Calculated properties

When C on P's site next to Se on P's site in zinc-blende InP [F-43m] (charge 0) is calculated with r2SCAN, the average Bader charge of 4 P atoms 5.4 Å from the defect center is -0.83 e, the QTAIM charge of a single P atom 6.2 Å away from the defect centre is -0.83 e and the QTAIM charge of a single P atom 6.3 Å away from the defect centre is -0.82 e.